Simulation summary

a 5-layer stack of H-MoTe2 in AbA BcB AbA CaC AbA stacking, sites lettered from the bottom, anions in capitals; r2SCAN+rVV10 (remark: not checked against measurements); avg. ESP at layer 5 atoms minus avg. ESP at layer 4 atoms (bottom-up numbering) -55.0 mV; electron transfer into layer 5 from the underlying layer 4 1.64 ×10¹² cm⁻²